formula, space group, method, remark, energy of the lowest-lying plasmon mode for the most conducting or the mean polarization [eV]
Ta2Hf2C3, No. 12, "r²SCAN, for the best-conducting or the mean polarisation", above a zero of ε1 at 1.15 eV that is too damped to count, 21.83